LDA run on ordered Cd0.5Zn0.5Se0.5Te0.5 (R3m, rhombohedral), Ga replacing Zn, 1 in 7 finished: substitution energy E_sub = 0.77 eV
MACE-MPA-0 (machine-learned potential) run on S2SeTi3 (Cm, monoclinic), Hf replacing Ti (next to 3 S and 3 Se), 1 in 18 finished: substitution energy E_sub = 0.11 eV
PBE+D3(BJ) run on In2NP (P3m1, trigonal), O replacing N, 1 in 9 (remark: doubtful: it includes the strain energy of another functional's geometry) finished: substitution energy E_sub = -2.42 eV
optB88-vdW run on GaInPt (F-43m, cubic), Ag replacing In, 1 in 8 (remark: doubtful: it includes the strain energy of another functional's geometry) finished: substitution energy E_sub = 0.67 eV
r2SCAN run on TaSbO5 (Amm2), V substituting for Sb, 1 in 4 (remark: doubtful: it includes the strain energy of another functional's geometry) finished: substitution energy E_sub = -2.95 eV
PBE run on ordered Cd0.5Zn0.5S0.5Se0.5 (P3m1, trigonal), Al replacing Cd (next to 1 S and 3 Se), 1 in 8 finished: substitution energy E_sub = 0.01 eV
optB88-vdW run on In2Al2N3P (Pmm2), Zn substituting for Al (next to 2 N), 1 in 8 (remark: doubtful: it includes the strain energy of another functional's geometry) finished: substitution energy E_sub = 1.43 eV
PET-OMat-S (machine-learned potential) run on Pt (platinum) (Fm-3m, cubic), Mn at a substitutional site, 1 in 27 finished: substitution energy E_sub = -1.72 eV
r2SCAN run on Cd2MgO6Zn3 (Cm, monoclinic), Sn replacing Cd (site 2 of 2), 1 in 6 finished: substitution energy E_sub = 0.16 eV
SevenNet-l3i5 (machine-learned potential) run on ordered Sn0.75Si0.25O2 (Cmmm, orthorhombic), F replacing O (next to 1 Si and 2 Sn), 1 in 16 finished: substitution energy E_sub = -0.18 eV
LAK run on MoN3Nb2 (P-6m2, hexagonal), B replacing N (next to 3 Mo and 3 Nb), 1 in 12 (remark: doubtful: it includes the strain energy of another functional's geometry) finished: substitution energy E_sub = 0.11 eV
MACE-MPA-0 (machine-learned potential) run on Co2NiSi6 (P-3m1, trigonal), Al replacing Ni, 1 in 4 finished: substitution energy E_sub = 3.00 eV
PBE run on rock salt scandium nitride, Ga replacing Sc, 1 in 16 finished: substitution energy E_sub = 4.33 eV
vdW-DF-cx run on C5Mo2Ta2W (P3m1, trigonal), Fe replacing W, 1 in 4 (remark: doubtful: it includes the strain energy of another functional's geometry) finished: substitution energy E_sub = 1.42 eV
PET-OMat-S+D3(BJ) (machine-learned potential) run on ordered Ga0.8Al0.2P (Cm, monoclinic), Si replacing P (site 4 of 5), 1 in 15 finished: substitution energy E_sub = 2.27 eV
LDA run on PtSeTe (P3m1, trigonal), Sb replacing Te, 1 in 9 (remark: doubtful: it includes the strain energy of another functional's geometry) finished: substitution energy E_sub = -0.11 eV
rSCAN run on ordered In0.5Ga0.5Se0.75Te0.25 (P3m1, trigonal), Pb replacing In (site 1 of 2), 1 in 8 (remark: doubtful: it includes the strain energy of another functional's geometry) finished: substitution energy E_sub = 1.44 eV
PET-OMat-S (machine-learned potential) run on Ga2InO6Sc (P-3m1, trigonal), Al replacing Ga, 1 in 6 finished: substitution energy E_sub = -2.86 eV
PBEsol run on diamond cubic Si (Fd-3m), Bi substituting for Si, 1 in 32 finished: substitution energy E_sub = 1.48 eV
PET-OMat-S (machine-learned potential) run on Ti2HfCN2 (P3m1), Zr substituting for Hf, 1 in 4 finished: substitution energy E_sub = 0.22 eV
PBE run on MoS2 (molybdenum disulfide), Re replacing Mo in a sheet, 1 in 12 (remark: doubtful) finished: substitution energy E_sub = 1.82 eV
r2SCAN run on NaYF4 (R-3m), Ti substituting for Y, 1 in 4 (remark: doubtful: it includes the strain energy of another functional's geometry) finished: substitution energy E_sub = 3.85 eV
RPBE+D3 run on InGa2Al2As5 (Cm), Si substituting for Ga (site 1 of 2), 1 in 6 (remark: doubtful: it includes the strain energy of another functional's geometry) finished: substitution energy E_sub = 1.28 eV
r²SCAN+D3(BJ)-ATM run on C2NbSi (P3m1, trigonal), Mo replacing Nb (site 2 of 2), 1 in 8 finished: substitution energy E_sub = 0.87 eV
MACE-MPA-0 (machine-learned potential) run on Al3AuLa (I4mm, tetragonal), Pd replacing Au, 1 in 5 finished: substitution energy E_sub = -0.35 eV
r²SCAN+D3(BJ) run on C2PbSi (P3m1, trigonal), Ge replacing Si (site 3 of 3), 1 in 12 (remark: doubtful: it includes the strain energy of another functional's geometry) finished: substitution energy E_sub = 0.85 eV
PBEsol run on GeSi5 (C2/m, monoclinic), Ga replacing Ge, 1 in 6 finished: substitution energy E_sub = 0.48 eV
LDA run on ordered AlP0.5As0.25Sb0.25 (R3m, rhombohedral), Ge replacing Sb, 1 in 4 (remark: doubtful: it includes the strain energy of another functional's geometry) finished: substitution energy E_sub = 0.29 eV
PBE run on LuNi2B2C (lutetium nickel borocarbide) (I4/mmm, tetragonal), S replacing B, 1 in 10 (remark: doubtful: it includes the strain energy of another functional's geometry) finished: substitution energy E_sub = 1.32 eV
TPSS run on Ba4Bi3 (I-43d), Sb substituting for Bi, 1 in 12 (remark: doubtful: it includes the strain energy of another functional's geometry) finished: substitution energy E_sub = -0.29 eV
PBE+D3(BJ) run on GaAl3O6 (R3), Sn substituting for Al (site 1 of 3), 1 in 12 (remark: doubtful: it includes the strain energy of another functional's geometry) finished: substitution energy E_sub = 6.30 eV
PBEsol+D3(BJ) run on ordered Al0.5In0.5N (P3m1, trigonal), S replacing N (site 2 of 6), 1 in 24 (remark: doubtful: it includes the strain energy of another functional's geometry) finished: substitution energy E_sub = 2.27 eV